Simulation summary

Task: estimate the DFT (r2SCAN) result for W_i in MgSe8Zn7 (F-43m) (ordered alloy) (remark: the spin is unsure; a lower state may be missing).
Answer: local magnetic moment on the W atom in charge state +1, within its PAW sphere 0.81 Bohr magnetons